DFT results

tetragonal CuInSnS4 in I-4, no. 82 was studied in PBEsol, where its GH equals 19.13 GPa, its polycrystalline Young's modulus (Hill) equals 48.52 GPa, its single-crystal elastic constant C11 equals 48.21 GPa, its single-crystal elastic constant C12 equals 24.22 GPa and its single-crystal elastic constant C13 equals 28.90 GPa.
Within PBE0, cadmium germanium phosphide chalcopyrite ((001) in-plane biaxial strain of -0.5%) (remark: without LO-TO splitting) is found to have a maximum zone-center phonon frequency (no LO-TO splitting) of 398 cm^-1.
orthorhombic HfTaWMo in Cmm2, no. 35 was studied in HSE06, where its E_f equals 0.10 eV per atom.
Within LDA, trigonal Ge3SeTe2 in P3m1, no. 156 (+2.4% (0001) biaxial strain, out-of-plane dimension fixed) is found to have a lowest zone-center optical phonon frequency (negative if imaginary) of 55.12 cm^-1.
Within HSE06+BSE, Ba3Sb2O8 in R-3m (+2.4% biaxial strain in the (0001) plane) is found to have a binding energy E_bind of the lowest momentum-direct exciton of 0.737 eV, an EX (lowest bright state) of 4.099 eV and a 589 nm refractive index with excitonic contributions included of 1.955.
Within r²SCAN, SrCa5Se6 in C2/m is found to have an average of the 6 shortest interatomic distances from the Se site of 2.998 Å.
Within PBEsol, tetragonal AgMgZnGaS4 in I-4, no. 82 is found to have an orientationally averaged electronic relative permittivity εr,∞ of 6.051 and a zero-frequency electronic refractive index (directional average) of 2.460.
Within LDA, rhombohedral Pb2TeBr2 in R-3m, no. 166 is found to have a lowest zone-center optical phonon frequency (negative if imaginary) of 43.85 cm^-1.